Calculated properties

Cs8In2O7 (P21/c) was studied in r2SCAN meta-GGA, where its density equals 5.19 g/cm³, its energy above competing phases equals -2 meV/atom and its cohesive energy equals 3.24 eV/atom.
Within r2SCAN+rVV10, Sc4IrIn3 (P4/mmm) is found to have a density of 7.29 g/cm³, an energy above competing phases of 80 meV/atom, a cohesive energy of 4.66 eV/atom and a states at Fermi level of 0.40 per eV per atom.